formula & space group & case & functional & remark & overall ΔE per removed atom [eV] \\
\hline
SnF4(001) facet & - & reaction Sn* + 4 F* + 2 CO(g) → Sn vacancy + SnF4(CO)2(g) at a top Sn atom (originally bonded to 6 F), cell area 1.65 nm² & rev-vdW-DF2//r2SCAN+rVV10 & not checked against measurements & 2.84 \\
NiCl2(10-14) slab with one more NiCl2 unit & - & reaction Ni* + 2 Cl* + 2 THF(g) → NiCl2(THF)2(g) at the added Ni atom (originally bonded to 4 Cl), cell area 1.44 nm² & ωB97M-V//r2SCAN+rVV10 & not checked against measurements & -0.59 \\
m-HfO2(-111) fluorinated to 18.3 F per nm² & - & reaction Hf* + 4 F* + 4 H2(g) → Hf vacancy + HfH4(g) + 4 HF(g) at a top Hf atom (originally bonded to 6 F; already out on the surface, 6.3 Å from its lattice site), reconstructed surface, 1.31 nm² cell & rev-vdW-DF2//r2SCAN+rVV10 & r2SCAN+rVV10 missed its lab check on which materials etch; the last uptake includes an O atom's return to its site; the surface has many rebuilt forms, and lower ones may exist; the surface is metastable, as it has a lower form & 11.43 \\
bare NiO(100) & - & reaction Ni* + 2 HCl(g) + pyridine(g) → Ni vacancy holding 2 H + NiCl2(py)(g) (py = pyridine) at a top Ni atom (originally bonded to 5 O), 1.38 nm² cell & RPBE//r2SCAN+rVV10 & not checked against measurements & -0.95 \\
bulk crystalline CuBr & F-43m & etch reaction CuBr(s) + HCl(g) → CuCl(g) + HBr(g) & RPBE//r2SCAN+rVV10 & only r2SCAN+rVV10 has a lab check's verdict & 1.59 \\
bulk MnCl2 & R-3m & etch reaction MnCl2(s) + en(g) → MnCl2(en)(g) (en = ethylenediamine) & HSE06-D3(BJ)//r2SCAN+rVV10 & only r2SCAN+rVV10 has a lab check's verdict & 0.52 \\
CaF2(111) facet & - & reaction Ca* + 2 F* + Zn(C2H5)2(g) → Ca vacancy + CaF(C2H5)(g) + ZnF(C2H5)(g) at a top Ca atom (originally bonded to 7 F), cell area 1.52 nm² & RPBE//r2SCAN+rVV10 & r2SCAN+rVV10 missed its lab check on which materials etch & 6.34 \\
bare α-Al2O3(0001) & - & reaction Al* + 3 HCl(g) + 2 CH3CN(g) → Al vacancy holding 3 H + AlCl3(CH3CN)2(g) at a top Al atom (originally bonded to 3 O), 1.37 nm² cell & rev-vdW-DF2//r2SCAN+rVV10 & not checked against measurements & -2.77 \\
hexacoordinate site on the (01-12) face of GaF3 & - & reaction Ga* + 3 F* + Ga(NMe2)3(g) → Ga vacancy + GaF2(NMe2)(g) + GaF(NMe2)2(g) at a top Ga atom (originally bonded to 6 F), cell area 2.01 nm² & rev-vdW-DF2//r2SCAN+rVV10 & r2SCAN+rVV10 missed its lab check on which materials etch & 3.12 \\
non-crystalline HfOF2 & - & reaction Hf* + 4 F* + SiH4(g) → Hf vacancy + HfHF3(g) + SiH3F(g) at a top Hf atom (originally bonded to 6 F), cell area 1.39 nm² & RPBE//r2SCAN+rVV10 & r2SCAN+rVV10 missed its lab check on which materials etch; one site of one small amorphous model & 1.78 \\
α-AlF3 (11-20) surface & - & reaction Al* + 3 F* + 2 Ga(NMe2)3(g) → Al vacancy + AlF(NMe2)2(g) + 2 GaF(NMe2)2(g) at a top Al atom (originally bonded to 5 F), cell area 1.39 nm² & HSE06-D3(BJ)//r2SCAN+rVV10 & r2SCAN+rVV10 missed its lab check on which materials etch & 4.42 \\
bulk CuCl & F-43m & etch reaction CuCl(s) + iPrOH(g) → Cu(OiPr)(g) + HCl(g) & HSE06-D3(BJ)//r2SCAN+rVV10 & only r2SCAN+rVV10 has a lab check's verdict & 3.99 \\
β-ZrF4(100) with one added ZrF4 unit & - & reaction Zr* + 4 F* + 3 Ga(NMe2)3(g) → ZrF(NMe2)3(g) + 3 GaF(NMe2)2(g) at the added Zr atom (originally bonded to 6 F), 1.54 nm² cell & r2SCAN+rVV10 & this method missed its lab check on which materials etch & 3.38 \\
ScF3(100) at its fivefold site & - & reaction Sc* + 3 F* + 2 CH3SH(g) → Sc vacancy + ScF(SCH3)2(g) + 2 HF(g) at a top Sc atom (originally bonded to 5 F), 1.62 nm² cell & rev-vdW-DF2//r2SCAN+rVV10 & r2SCAN+rVV10 missed its lab check on which materials etch; includes a rearrangement of the surface; the vacancy's form may be peculiar to r2SCAN+rVV10 & 6.90 \\
bulk crystalline ZnF2 & P42/mnm & etch reaction ZnF2(s) + 2 Hdmae(g) → Zn(dmae)2(g) + 2 HF(g) (dmae = 2-dimethylaminoethoxide) & r2SCAN+rVV10 & - & 2.41 \\
bulk crystalline NiF2 & P42/mnm & etch reaction NiF2(s) + HCOOH(g) → NiF(HCOO)(g) + HF(g) & rev-vdW-DF2//r2SCAN+rVV10 & only r2SCAN+rVV10 has a lab check's verdict & 2.36 \\